{"formula": "trigonal CaAgGaSb2", "sg": "#156", "case": "(0001) biaxial strain, ε = -2%", "xc": "DFT-PBEsol", "density of states N(E) averaged over approximately E_F ± 0.2 eV [states/eV per atom]": 0.285, "strain energy [meV per atom]": 5.751, "average in-plane stress (tensile positive) [GPa]": -1.720}